Calculations on a Sb atom occupying a Ge lattice site (SbGe) (site 1 of 2) in monoclinic GeSi₂N₄ (Pm) (site fraction 1/4) with DFT-PBE yield a net μ_spin per cell of 1 μB and a largest atomic spin magnetic moment of 0.186 μB. Calculations on monoclinic InGaAl₂N₄ (Pm) with DFT-PBEsol yield a cell parameter a of 5.242 angstrom, a lattice parameter b of 3.219 angstrom and a c of 5.608 angstrom.